Relaxed structures from a DFT study of Ge at the coincidence interface of Rh(111) with Ti-terminated TiN(111)

They can include metastable forms and reference structures, such as a clean host or a free molecule. Learned potentials proposed many of the starting structures, and made any amorphous part.

A periodic cell (GeN39Rh95Ti52), relaxed in r2SCAN with the first 42 atoms held:
187
Lattice="10.7495 0 0 -5.3747 9.3093 0 5.3747 -3.1031 22.6404" pbc="T T T"
N -0.007 6.211 18.443
N 8.236 -2.382 18.465
N 11.131 -1.672 18.489
N 14.062 -0.972 18.465
N 6.213 -0.243 18.474
N 9.096 0.505 18.489
N 11.999 1.18 18.489
N 4.157 1.887 18.52
N 7.029 2.67 18.52
N 9.928 3.368 18.465
N 2.043 4.051 18.474
N 4.915 4.766 18.52
N 7.847 5.515 18.474
Ti 10.742 0.004 19.644
Ti 12.8 -2.107 19.669
Ti 4.987 -1.451 19.657
Ti 7.885 -0.723 19.669
Ti 2.906 0.68 19.663
Ti 5.868 1.402 19.665
Ti 8.7 2.19 19.663
Ti 11.541 2.843 19.669
Ti 3.639 3.527 19.665
Ti 6.594 4.395 19.665
Ti 9.505 5.058 19.657
Ti 1.61 5.716 19.657
Ti 4.495 6.453 19.663
Rh 3.951 -0.752 21.787
Rh 6.628 -0.761 21.791
Rh 9.431 -0.79 21.755
Rh 12.085 -0.733 21.755
Rh 8.003 1.464 21.804
Rh 10.709 1.537 21.755
Rh 2.626 1.647 21.804
Rh 9.418 3.81 21.787
Rh 1.387 3.95 21.791
Rh 8.087 6.134 21.791
Rh -0.007 6.211 21.763
Rh 5.473 6.212 21.804
Rh 2.733 6.264 21.787
Rh 5.28 1.582 21.918
Rh 6.732 3.795 21.918
Rh 4.089 3.946 21.918
Rh -0.022 1.545 1.425
Rh 8.064 1.536 1.409
Rh 2.668 1.562 1.408
Rh 5.39 1.557 1.404
Rh -1.386 3.882 1.448
Rh 1.303 3.862 1.438
Rh 4.018 3.869 1.405
Rh 6.705 3.901 1.405
Rh 2.71 6.179 1.445
Rh 5.385 6.226 1.409
Rh -2.691 6.257 1.435
Rh 1.382 8.514 1.437
Rh 4.052 8.522 1.421
Rh -4.031 8.565 1.419
Rh -1.329 8.577 1.446
Rh 0 6.212 1.48
Rh 1.334 0.794 3.6
Rh 4.037 0.795 3.613
Rh 6.727 0.785 3.599
Rh 9.401 0.776 3.611
Rh -0.018 3.102 3.618
Rh 2.686 3.106 3.613
Rh 5.374 3.107 3.607
Rh 8.045 3.105 3.614
Rh -1.357 5.432 3.614
Rh 1.346 5.428 3.627
Rh 4.042 5.427 3.614
Rh 6.716 5.441 3.611
Rh -2.683 7.782 3.612
Rh 0.008 7.774 3.624
Rh 2.7 7.754 3.62
Rh 5.384 7.766 3.613
Rh 2.686 0.007 5.795
Rh 5.384 0.007 5.812
Rh 8.075 0.017 5.798
Rh 10.751 0.012 5.804
Rh 1.338 2.317 5.8
Rh 4.034 2.325 5.806
Rh 6.724 2.336 5.802
Rh 9.403 2.338 5.81
Rh 2.684 4.641 5.802
Rh -0.012 4.655 5.787
Rh 5.37 4.659 5.807
Rh 8.052 4.673 5.795
Rh -1.345 6.997 5.783
Rh 1.36 6.986 5.79
Rh 4.035 6.989 5.808
Rh 6.708 6.997 5.801
Rh 0.012 6.214 7.935
Rh 6.789 -0.762 7.971
Rh 9.423 -0.781 8.014
Rh 12.092 -0.752 8.008
Ge 4.072 -0.745 7.958
Rh 2.711 1.548 8.011
Rh 5.404 1.576 7.999
Rh 8.059 1.579 8.007
Rh 10.738 1.561 8.011
Rh 1.33 3.85 7.972
Rh 4.034 3.854 7.999
Rh 6.704 3.903 7.999
Rh 9.371 3.918 7.978
Rh 2.695 6.17 7.98
Rh 5.369 6.199 8.011
Rh 8.044 6.25 7.973
Rh 1.301 5.386 10.137
Rh 0.097 7.757 10.133
Rh -0.089 3.119 10.246
Rh -1.343 5.544 10.157
Rh -2.615 7.862 10.248
Rh 1.328 0.805 10.309
Rh 4.123 0.78 10.297
Rh 6.798 0.776 10.278
Rh 9.418 0.751 10.296
Rh 2.644 3.069 10.271
Rh 5.383 3.119 10.304
Rh 8.042 3.197 10.26
Rh 4 5.38 10.256
Rh 6.715 5.517 10.274
Rh 2.758 7.677 10.259
Rh 5.42 7.786 10.312
Ti 4.854 -1.391 12.389
Ti 7.823 -0.672 12.394
Ti 10.736 0.002 12.414
Ti 2.848 0.729 12.401
Ti 5.748 1.46 12.409
Ti 8.678 2.114 12.384
Ti 0.861 2.862 12.395
Ti 3.749 3.606 12.401
Ti 6.602 4.263 12.403
Ti 9.505 4.923 12.394
Ti 1.712 5.79 12.392
Ti 4.564 6.475 12.392
Ti 7.402 7.134 12.389
N 0.439 4.551 13.535
N -1.677 6.648 13.539
N 1.197 7.43 13.534
N 9.481 -1.171 13.568
N 12.384 -0.495 13.57
N 4.52 0.252 13.588
N 7.419 0.98 13.595
N 10.349 1.681 13.567
N 2.497 2.393 13.593
N 5.364 3.108 13.618
N 8.257 3.801 13.585
N 3.312 5.269 13.581
N 6.18 5.952 13.592
Ti -0.013 6.21 14.741
Ti 11.142 -1.672 14.79
Ti 3.288 -0.963 14.775
Ti 6.184 -0.228 14.773
Ti 9.086 0.496 14.79
Ti 11.99 1.191 14.793
Ti 4.13 1.909 14.789
Ti 7.021 2.639 14.788
Ti 9.924 3.343 14.773
Ti 2.066 4.066 14.771
Ti 4.942 4.776 14.786
Ti 7.84 5.485 14.773
Ti 2.881 6.94 14.775
N 12.8 -2.153 16.025
N 4.949 -1.431 16.014
N 7.841 -0.702 16.024
N 10.74 0.005 16.029
N 2.89 0.71 16.035
N 5.782 1.439 16.046
N 8.68 2.162 16.034
N 11.578 2.868 16.024
N 3.713 3.582 16.045
N 6.602 4.302 16.046
N 9.503 5.017 16.013
N 1.642 5.737 16.012
N 4.527 6.451 16.034
Ti 6.601 -1.899 17.272
Ti 9.49 -1.181 17.267
Ti 12.394 -0.486 17.267
Ti 4.546 0.236 17.286
Ti 7.445 0.969 17.285
Ti 10.339 1.682 17.267
Ti 2.476 2.378 17.285
Ti 5.368 3.108 17.316
Ti 8.264 3.834 17.286
Ti 0.415 4.542 17.272
Ti 3.289 5.254 17.287
Ti 6.18 5.975 17.283
Ti 9.085 6.679 17.272

A periodic cell (GeN39Rh95Ti52), relaxed in r2SCAN with the first 42 atoms held:
187
Lattice="10.7495 0 0 -5.3747 9.3093 0 5.3747 -3.1031 22.6404" pbc="T T T"
N -0.007 6.211 18.443
N 8.236 -2.382 18.465
N 11.131 -1.672 18.489
N 14.062 -0.972 18.465
N 6.213 -0.243 18.474
N 9.096 0.505 18.489
N 11.999 1.18 18.489
N 4.157 1.887 18.52
N 7.029 2.67 18.52
N 9.928 3.368 18.465
N 2.043 4.051 18.474
N 4.915 4.766 18.52
N 7.847 5.515 18.474
Ti 10.742 0.004 19.644
Ti 12.8 -2.107 19.669
Ti 4.987 -1.451 19.657
Ti 7.885 -0.723 19.669
Ti 2.906 0.68 19.663
Ti 5.868 1.402 19.665
Ti 8.7 2.19 19.663
Ti 11.541 2.843 19.669
Ti 3.639 3.527 19.665
Ti 6.594 4.395 19.665
Ti 9.505 5.058 19.657
Ti 1.61 5.716 19.657
Ti 4.495 6.453 19.663
Rh 3.951 -0.752 21.787
Rh 6.628 -0.761 21.791
Rh 9.431 -0.79 21.755
Rh 12.085 -0.733 21.755
Rh 8.003 1.464 21.804
Rh 10.709 1.537 21.755
Rh 2.626 1.647 21.804
Rh 9.418 3.81 21.787
Rh 1.387 3.95 21.791
Rh 8.087 6.134 21.791
Rh -0.007 6.211 21.763
Rh 5.473 6.212 21.804
Rh 2.733 6.264 21.787
Rh 5.28 1.582 21.918
Rh 6.732 3.795 21.918
Rh 4.089 3.946 21.918
Rh -0.029 1.549 1.424
Rh 8.06 1.539 1.408
Rh 2.664 1.564 1.409
Rh 5.387 1.558 1.405
Rh -1.394 3.88 1.442
Rh 1.299 3.862 1.437
Rh 4.015 3.869 1.406
Rh 6.703 3.901 1.405
Rh 2.707 6.177 1.444
Rh 5.383 6.225 1.409
Rh -2.693 6.256 1.436
Rh 1.376 8.517 1.437
Rh 4.045 8.522 1.424
Rh -4.032 8.564 1.425
Rh -1.333 8.58 1.443
Rh -0.006 6.212 1.482
Rh 1.333 0.791 3.611
Rh 4.029 0.796 3.615
Rh 6.715 0.779 3.612
Rh 9.395 0.775 3.611
Rh -0.025 3.096 3.608
Rh 2.678 3.109 3.613
Rh 5.368 3.11 3.606
Rh 8.042 3.106 3.616
Rh -1.359 5.441 3.623
Rh 1.339 5.428 3.624
Rh 4.035 5.428 3.616
Rh 6.713 5.442 3.612
Rh -2.696 7.787 3.608
Rh 0.002 7.771 3.623
Rh 2.703 7.756 3.609
Rh 5.378 7.766 3.611
Rh 2.681 0.004 5.803
Rh 5.384 0.018 5.796
Rh 8.073 0.01 5.799
Rh 10.743 0.008 5.814
Rh 1.329 2.319 5.8
Rh 4.026 2.325 5.809
Rh 6.718 2.341 5.808
Rh 9.402 2.338 5.803
Rh 2.682 4.643 5.796
Rh -0.011 4.654 5.794
Rh 5.359 4.665 5.808
Rh 8.037 4.671 5.796
Rh -1.356 6.998 5.793
Rh 1.346 6.99 5.796
Rh 4.022 6.991 5.803
Rh 6.7 7.003 5.799
Ge -0.006 6.215 7.891
Rh 9.407 -0.786 8.011
Rh 12.1 -0.752 8.011
Rh 4.061 -0.743 7.974
Rh 6.761 -0.738 7.969
Rh 2.703 1.551 8.012
Rh 5.395 1.57 8.001
Rh 8.054 1.583 8.012
Rh 10.724 1.563 8.011
Rh 1.339 3.831 7.97
Rh 4.022 3.859 8.001
Rh 6.691 3.904 7.999
Rh 9.361 3.906 7.973
Rh 2.688 6.17 7.973
Rh 5.352 6.199 8.012
Rh 8.008 6.243 7.97
Rh 1.269 5.395 10.118
Rh -1.349 5.529 10.122
Rh 0.075 7.73 10.123
Rh 1.309 0.805 10.297
Rh 4.11 0.773 10.273
Rh 6.785 0.77 10.283
Rh 9.402 0.751 10.298
Rh -0.101 3.122 10.258
Rh 2.635 3.061 10.283
Rh 5.372 3.111 10.292
Rh 8.027 3.191 10.273
Rh 3.979 5.374 10.272
Rh 6.695 5.508 10.285
Rh 2.727 7.678 10.258
Rh -2.636 7.848 10.26
Rh 5.402 7.785 10.298
Ti 4.87 -1.388 12.383
Ti 7.829 -0.674 12.397
Ti 10.739 0.002 12.412
Ti 2.85 0.732 12.389
Ti 5.749 1.461 12.407
Ti 8.68 2.114 12.388
Ti 0.86 2.862 12.398
Ti 3.75 3.6 12.405
Ti 6.603 4.261 12.406
Ti 9.504 4.924 12.383
Ti 1.722 5.782 12.383
Ti 4.569 6.472 12.391
Ti 7.408 7.131 12.398
N 0.438 4.55 13.532
N -1.67 6.652 13.533
N 1.205 7.426 13.532
N 9.485 -1.173 13.567
N 12.388 -0.495 13.567
N 4.523 0.252 13.584
N 7.421 0.979 13.595
N 10.351 1.679 13.568
N 2.497 2.39 13.594
N 5.366 3.106 13.62
N 8.26 3.803 13.585
N 3.316 5.265 13.584
N 6.181 5.95 13.595
Ti -0.01 6.21 14.734
Ti 11.143 -1.673 14.792
Ti 3.29 -0.961 14.772
Ti 6.187 -0.229 14.772
Ti 9.088 0.494 14.791
Ti 11.992 1.19 14.792
Ti 4.132 1.907 14.787
Ti 7.023 2.638 14.788
Ti 9.926 3.343 14.773
Ti 2.067 4.065 14.772
Ti 4.944 4.775 14.788
Ti 7.845 5.484 14.774
Ti 2.882 6.939 14.772
N 12.802 -2.153 16.024
N 4.951 -1.432 16.012
N 7.843 -0.703 16.024
N 10.741 0.004 16.029
N 2.891 0.709 16.034
N 5.783 1.439 16.046
N 8.682 2.162 16.035
N 11.579 2.868 16.024
N 3.713 3.581 16.046
N 6.604 4.302 16.046
N 9.505 5.017 16.012
N 1.643 5.736 16.011
N 4.528 6.45 16.034
Ti 6.601 -1.899 17.272
Ti 9.491 -1.181 17.266
Ti 12.395 -0.487 17.267
Ti 4.547 0.236 17.286
Ti 7.444 0.969 17.285
Ti 10.34 1.682 17.267
Ti 2.476 2.378 17.284
Ti 5.368 3.108 17.316
Ti 8.265 3.834 17.286
Ti 0.415 4.543 17.271
Ti 3.291 5.253 17.287
Ti 6.182 5.975 17.284
Ti 9.087 6.679 17.271

A periodic cell (GeN39Rh95Ti52), relaxed in r2SCAN with the first 42 atoms held:
187
Lattice="10.7495 0 0 -5.3747 9.3093 0 5.3747 -3.1031 22.6404" pbc="T T T"
N -0.007 6.211 18.443
N 8.236 -2.382 18.465
N 11.131 -1.672 18.489
N 14.062 -0.972 18.465
N 6.213 -0.243 18.474
N 9.096 0.505 18.489
N 11.999 1.18 18.489
N 4.157 1.887 18.52
N 7.029 2.67 18.52
N 9.928 3.368 18.465
N 2.043 4.051 18.474
N 4.915 4.766 18.52
N 7.847 5.515 18.474
Ti 10.742 0.004 19.644
Ti 12.8 -2.107 19.669
Ti 4.987 -1.451 19.657
Ti 7.885 -0.723 19.669
Ti 2.906 0.68 19.663
Ti 5.868 1.402 19.665
Ti 8.7 2.19 19.663
Ti 11.541 2.843 19.669
Ti 3.639 3.527 19.665
Ti 6.594 4.395 19.665
Ti 9.505 5.058 19.657
Ti 1.61 5.716 19.657
Ti 4.495 6.453 19.663
Rh 3.951 -0.752 21.787
Rh 6.628 -0.761 21.791
Rh 9.431 -0.79 21.755
Rh 12.085 -0.733 21.755
Rh 8.003 1.464 21.804
Rh 10.709 1.537 21.755
Rh 2.626 1.647 21.804
Rh 9.418 3.81 21.787
Rh 1.387 3.95 21.791
Rh 8.087 6.134 21.791
Rh -0.007 6.211 21.763
Rh 5.473 6.212 21.804
Rh 2.733 6.264 21.787
Rh 5.28 1.582 21.918
Rh 6.732 3.795 21.918
Rh 4.089 3.946 21.918
Rh -0.033 1.548 1.419
Rh 8.06 1.541 1.405
Rh 2.658 1.565 1.409
Rh 5.385 1.56 1.405
Rh -1.395 3.881 1.446
Rh 1.295 3.865 1.437
Rh 4.011 3.871 1.405
Rh 6.7 3.905 1.404
Rh 2.703 6.181 1.445
Rh 5.379 6.229 1.409
Rh -2.696 6.26 1.436
Rh 1.376 8.519 1.437
Rh 4.044 8.527 1.421
Rh -4.039 8.569 1.422
Rh -1.338 8.579 1.442
Rh -0.008 6.215 1.479
Rh 1.329 0.792 3.609
Rh 4.024 0.8 3.61
Rh 6.71 0.785 3.606
Rh 9.389 0.781 3.61
Rh -0.029 3.107 3.615
Rh 2.674 3.112 3.61
Rh 5.359 3.114 3.605
Rh 8.035 3.114 3.607
Rh -1.367 5.446 3.623
Rh 1.336 5.43 3.625
Rh 4.029 5.431 3.614
Rh 6.702 5.447 3.61
Rh -2.699 7.786 3.613
Rh -0.002 7.776 3.62
Rh 2.691 7.757 3.618
Rh 5.37 7.769 3.613
Rh 2.677 0.015 5.796
Rh 5.38 0.021 5.791
Rh 8.065 0.02 5.799
Rh 10.735 0.015 5.81
Rh 1.315 2.331 5.788
Rh 4.019 2.329 5.802
Rh 6.713 2.349 5.791
Rh 9.384 2.346 5.801
Rh 2.67 4.647 5.8
Rh -0.024 4.658 5.792
Rh 5.352 4.665 5.804
Rh 8.032 4.676 5.796
Rh -1.361 6.996 5.776
Rh 1.341 6.99 5.79
Rh 4.019 6.991 5.806
Rh 6.694 7.006 5.804
Rh 4.059 -0.774 7.943
Rh -0.018 6.214 7.936
Rh 6.751 -0.761 7.963
Rh 9.399 -0.777 8.013
Rh 12.081 -0.747 8.01
Rh 2.664 1.561 7.992
Rh 5.391 1.572 7.997
Rh 8.038 1.591 8.005
Rh 10.705 1.571 8.004
Rh 1.308 3.855 7.973
Rh 4.011 3.866 7.994
Rh 6.683 3.911 7.99
Rh 9.346 3.924 7.987
Rh 2.67 6.17 7.983
Rh 5.346 6.205 8.011
Rh 8.021 6.255 7.971
Ge 4.119 0.832 10.032
Rh 1.264 5.383 10.151
Rh -1.385 5.583 10.162
Rh 0.104 7.754 10.151
Rh 2.761 -1.333 10.275
Rh 1.238 0.833 10.293
Rh 6.781 0.765 10.275
Rh 9.39 0.761 10.313
Rh 2.631 3.04 10.286
Rh -0.128 3.13 10.254
Rh 5.356 3.131 10.301
Rh 8.009 3.21 10.274
Rh 3.96 5.375 10.27
Rh 6.68 5.532 10.28
Rh 2.74 7.685 10.252
Rh 5.405 7.801 10.306
Ti 4.879 -1.434 12.402
Ti 7.833 -0.68 12.402
Ti 10.737 -0.004 12.421
Ti 2.828 0.73 12.409
Ti 5.771 1.464 12.406
Ti 8.688 2.118 12.39
Ti 0.86 2.863 12.396
Ti 3.756 3.61 12.416
Ti 6.613 4.263 12.412
Ti 9.518 4.918 12.391
Ti 1.724 5.782 12.402
Ti 4.574 6.472 12.391
Ti 7.414 7.122 12.399
N 4.525 0.245 13.54
N 0.446 4.547 13.544
N -1.671 6.642 13.547
N 1.211 7.421 13.546
N 9.485 -1.176 13.573
N 12.39 -0.495 13.565
N 7.424 0.98 13.596
N 10.351 1.679 13.572
N 2.499 2.392 13.591
N 5.372 3.107 13.618
N 8.266 3.801 13.591
N 3.32 5.266 13.594
N 6.185 5.952 13.598
Ti 11.148 -1.669 14.791
Ti 3.295 -0.956 14.768
Ti 6.177 -0.227 14.759
Ti 9.09 0.494 14.796
Ti 11.995 1.189 14.79
Ti 4.136 1.901 14.781
Ti 7.026 2.638 14.791
Ti 9.928 3.341 14.779
Ti 2.072 4.054 14.774
Ti 4.951 4.777 14.791
Ti 7.848 5.485 14.776
Ti -0.007 6.203 14.751
Ti 2.887 6.938 14.78
N 12.805 -2.151 16.024
N 4.952 -1.432 16.012
N 7.84 -0.702 16.022
N 10.742 0.004 16.031
N 2.894 0.709 16.03
N 5.782 1.437 16.043
N 8.682 2.16 16.036
N 11.582 2.866 16.027
N 3.717 3.578 16.045
N 6.606 4.301 16.048
N 9.506 5.014 16.017
N 1.647 5.733 16.015
N 4.532 6.45 16.036
Ti 6.603 -1.898 17.274
Ti 9.493 -1.183 17.27
Ti 12.396 -0.487 17.267
Ti 4.549 0.234 17.286
Ti 7.445 0.968 17.283
Ti 10.341 1.681 17.267
Ti 2.478 2.376 17.284
Ti 5.368 3.107 17.316
Ti 8.265 3.834 17.287
Ti 0.415 4.542 17.274
Ti 3.29 5.252 17.288
Ti 6.181 5.975 17.286
Ti 9.087 6.679 17.273

A slab (GeN39Rh95Ti52, net moment 11.1 μB), relaxed in r2SCAN with the first 42 atoms held:
187
Lattice="10.7495 0 0 -5.3747 9.3093 0 0 0 33.36" pbc="T T F"
N -0.822 3.368 12.535
N 2.042 4.051 12.544
N -2.903 5.515 12.544
N -0.008 6.21 12.513
N 2.861 6.926 12.535
N -2.062 8.337 12.535
N 0.837 9.066 12.544
N 9.095 0.505 12.559
N 1.25 1.18 12.559
N 4.157 1.887 12.59
N 7.029 2.67 12.59
N 4.915 4.766 12.59
N 5.756 7.637 12.559
Ti 10.742 0.004 13.714
Ti 2.906 0.68 13.732
Ti 5.868 1.401 13.734
Ti 8.7 2.19 13.732
Ti 0.792 2.842 13.739
Ti 3.639 3.526 13.734
Ti 6.594 4.394 13.734
Ti -1.244 5.057 13.727
Ti 1.609 5.716 13.727
Ti 4.495 6.453 13.732
Ti -3.324 7.202 13.739
Ti -0.388 7.858 13.727
Ti 2.509 8.586 13.739
Rh -0.04 1.537 15.825
Rh -0.008 6.21 15.833
Rh 4.056 8.519 15.825
Rh -4.039 8.576 15.825
Rh 8.003 1.464 15.874
Rh 2.625 1.646 15.874
Rh -1.332 3.81 15.857
Rh 1.386 3.95 15.861
Rh -2.662 6.133 15.861
Rh 5.472 6.212 15.874
Rh 2.733 6.264 15.857
Rh 1.253 8.548 15.861
Rh -1.425 8.557 15.857
Rh 5.28 1.582 15.988
Rh 6.731 3.795 15.988
Rh 4.089 3.945 15.988
Ti 10.741 0.005 6.5
Ti 2.886 0.722 6.504
Ti 5.779 1.438 6.508
Ti 8.673 2.153 6.504
Ti 0.819 2.868 6.503
Ti 3.713 3.585 6.508
Ti 6.606 4.3 6.508
Ti -1.249 5.016 6.503
Ti 1.647 5.734 6.503
Ti 4.54 6.449 6.504
Ti -3.317 7.165 6.503
Ti -0.423 7.883 6.503
Ti 2.472 8.599 6.503
N 4.54 0.244 7.633
N 7.434 0.962 7.633
N -0.42 1.676 7.63
N 2.475 2.39 7.633
N 5.367 3.107 7.637
N 8.26 3.824 7.633
N 0.407 4.538 7.629
N 3.3 5.255 7.633
N 6.191 5.971 7.633
N -1.664 6.688 7.629
N 1.233 7.406 7.63
N 4.125 8.121 7.63
N -3.729 8.835 7.63
Ti 9.088 0.485 8.842
Ti 1.235 1.196 8.842
Ti -0.837 3.348 8.843
Ti 2.059 4.058 8.843
Ti -2.905 5.497 8.843
Ti -0.008 6.211 8.838
Ti 2.886 6.925 8.843
Ti 5.778 7.642 8.841
Ti -2.073 8.36 8.843
Ti 0.823 9.077 8.843
Ti 4.13 1.913 8.851
Ti 7.02 2.633 8.851
Ti 4.952 4.776 8.851
N 10.742 0.004 10.096
N 2.889 0.716 10.098
N 5.783 1.44 10.106
N 8.677 2.158 10.098
N 0.825 2.866 10.093
N 3.715 3.581 10.106
N 6.603 4.301 10.106
N -1.249 5.017 10.088
N 1.646 5.733 10.089
N 4.534 6.449 10.098
N -3.321 7.162 10.093
N -0.421 7.882 10.089
N 2.472 8.604 10.093
Ti -0.411 1.68 11.343
Ti 4.117 8.126 11.342
Ti -3.729 8.825 11.343
Ti 4.551 0.238 11.36
Ti 7.446 0.971 11.359
Ti 2.477 2.375 11.359
Ti 5.367 3.107 11.387
Ti 8.26 3.836 11.36
Ti 0.413 4.539 11.352
Ti 3.289 5.249 11.361
Ti 6.177 5.977 11.359
Ti -1.665 6.681 11.351
Ti 1.229 7.411 11.352
Rh 1.327 0.797 18.113
Rh 6.671 0.759 18.148
Rh 9.389 0.765 18.113
Rh 0.008 3.123 18.118
Rh 2.68 3.154 18.147
Rh -1.329 5.419 18.136
Rh 6.749 5.412 18.147
Rh -2.691 7.741 18.118
Rh -0.033 7.752 18.137
Rh 2.657 7.768 18.117
Rh 5.383 7.762 18.114
Rh 3.981 0.775 18.153
Rh 5.367 3.108 18.191
Rh 8.079 3.075 18.155
Rh 1.338 5.462 18.151
Rh 4.037 5.474 18.154
Rh 2.663 0.001 20.318
Rh 5.346 0.006 20.33
Rh 8.051 0.01 20.316
Rh 10.741 0.005 20.307
Rh 1.339 2.331 20.316
Rh 4.016 2.333 20.339
Rh 6.71 2.324 20.346
Rh 9.406 2.319 20.318
Rh 8.061 4.645 20.33
Rh 0 4.656 20.327
Rh 2.688 4.675 20.336
Rh 5.377 4.664 20.339
Rh -1.363 6.981 20.321
Rh 1.331 6.999 20.327
Rh 4.027 7.004 20.319
Rh 6.709 6.984 20.316
Rh -0.006 1.556 22.525
Rh 2.677 1.555 22.528
Rh 5.366 1.555 22.536
Rh 8.059 1.554 22.532
Rh -1.335 3.888 22.502
Rh 1.337 3.884 22.528
Rh 4.012 3.894 22.511
Rh 6.714 3.884 22.536
Rh -2.694 6.209 22.522
Rh -0.008 6.212 22.523
Rh 2.68 6.216 22.529
Rh 5.367 6.215 22.528
Rh -4.041 8.538 22.525
Rh -1.353 8.537 22.524
Rh 1.336 8.527 22.502
Rh 4.023 8.542 22.525
Rh 1.334 0.783 24.709
Rh 4.02 0.78 24.705
Rh 6.71 0.787 24.712
Rh 9.398 0.782 24.709
Rh -0.014 3.11 24.702
Rh 2.684 3.111 24.702
Rh 5.372 3.106 24.714
Rh 8.05 3.104 24.711
Rh -1.353 5.427 24.698
Rh 1.335 5.437 24.716
Rh 4.023 5.431 24.703
Rh 6.709 5.437 24.704
Rh -2.695 7.759 24.704
Rh -0.005 7.767 24.699
Rh 2.672 7.771 24.702
Rh 5.362 7.764 24.708
Rh 2.684 0.006 26.862
Rh 5.357 -0.001 26.87
Rh 8.066 0.002 26.873
Rh 10.742 0.006 26.865
Rh -1.339 2.329 26.872
Rh 1.339 2.332 26.864
Rh 4.017 2.325 26.873
Ge 6.713 2.334 26.879
Rh -2.693 4.673 26.871
Rh -0.014 4.655 26.858
Rh 2.691 4.656 26.859
Rh 5.37 4.673 26.872
Rh -1.351 6.987 26.86
Rh 1.337 6.999 26.858
Rh 4.024 6.989 26.864
Rh 6.71 6.984 26.862
